Simulation summary

formula  case  functional  remark  result
isolated system of one neutral vanadium atom and one neutral osmium atom  lowest electronic state found, positive if the Os end is positive  scalar-relativistic r2SCAN  -  dipole at 1.3 Å internuclear separation -0.19 D; dipole at 1.4 Å internuclear separation -0.69 D; dipole at 1.5 Å internuclear separation -1.21 D; dipole at 1.6 Å internuclear separation -1.64 D; dipole at 1.8 Å internuclear separation -2.22 D
gaseous InH2(NHMe)  name: dihydrido(methylamido)indium  ωB97M-V without VV10//ωB97X-D3(BJ)  -  permanent dipole moment (PDM) 0.36 D
gaseous RuO2  name: ruthenium dioxide  ωB97M-V without VV10//ωB97X-D3(BJ)  -  permanent dipole moment (PDM) 1.73 D; rotationally averaged electronic polarisability in the static limit 5.69 Å3
gaseous Rh(MeCp)(C2H4)2  name: bis(ethylene)(methylcyclopentadienyl)rhodium  ωB97M-V without VV10//ωB97X-D3(BJ)  -  permanent dipole moment (PDM) 1.04 D
gaseous Al(C2H5)Cl2  -  PBE0-D3(BJ)  -  static dipole moment 2.18 D; HOMO energy -8.32 eV; theoretical HOMO–LUMO separation 7.40 eV; zero-point vibrational energy 178.4 kJ/mol; Sm° (T = 298 K) 368 J/(mol K)
gaseous Zr(OMe)2  name: dimethoxozirconium  ωB97M-V without VV10//ωB97X-D3(BJ)  a ground state's spin is unsure; spin-contaminated  permanent dipole moment (PDM) 1.64 D
isolated system of one neutral calcium atom and one neutral nickel atom  lowest electronic state found, positive if the Ni end is positive  scalar-relativistic r2SCAN  -  dipole at 1.1 Å internuclear separation -4.51 D; dipole at 1.2 Å internuclear separation -4.65 D; dipole at 1.3 Å internuclear separation -4.62 D; dipole at 1.4 Å internuclear separation -4.52 D; dipole at 1.5 Å internuclear separation -4.44 D; dipole at 1.6 Å internuclear separation -4.39 D
gaseous WBr5  name: tungsten pentabromide  ωB97M-V without VV10//ωB97X-D3(BJ)  -  permanent dipole moment (PDM) 1.09 D